Within TASK, an O-vacancy defect near the Hf0.5Zr0.5O2(100) (orthorhombic)/SiO2 (amorphous) interface (at a depth of 3.3 Å in amorphous SiO2 from interface 2, 2-fold coordinated by Si) (remark: one site in one model; a metastable level in HSE06; the same calculation in HSE06 missed its lab check) is found to have a position of the +2/+1 level above the valence-band top of orthorhombic Hf0.5Zr0.5O2 of 1.38 eV and a position of the +1/0 level above the valence-band top of orthorhombic Hf0.5Zr0.5O2 of 0.32 eV.